DFT results

CuPt-ordered InP₀.₅As₀.₅ (112̄0) surface, film thickness 4.2 Å / PBE0@PBE / calculated band gap: 2.95 eV
4H-Ge (P63/mmc), (0001) surface, 6.6 Å film, hydrogen-capped / r2SCAN / ionization potential: 4.77 eV
Ta2NbN3 (R32) / MACE-MPA-0 (machine-learned potential) / Voigt–Reuss–Hill shear modulus: 172.2 GPa / polycrystalline Young's modulus (Hill): 452.7 GPa / highest Γ-point phonon frequency of the simulation cell: 527.5 1/cm / mixing enthalpy with respect to P6̄m2 TaN and P6̄m2 NbN: 0.115 meV atom⁻¹
ordered InP₀.₂As₀.₈ (R3m) / PBEsol (remark: without LO-TO splitting) / highest-frequency Γ mode without LO–TO splitting: 308 1/cm
Ga2NP (P3m1), neutral Ga vacancy (next to 1 N), 36-atom cell, from the pure elements / MACE-MPA-0 (machine-learned potential) / ΔEf: 1.96 eV
Cu (001) surface (Fm3̄m), film thickness 3.6 Å / PBEsol / DOS near EF (about ±0.2 eV): 0.346 states/eV per atom
GaAl₂As₃ (100) surface (I4̄m2), film thickness 6.0 Å / PBE / ionization potential: 5.22 eV
YScAl₂N₄ (R3̄m), neutral yttrium-on-aluminum antisite, 32-atom cell, μi = μi(pure element) / PBEsol / ΔEf: 0.43 eV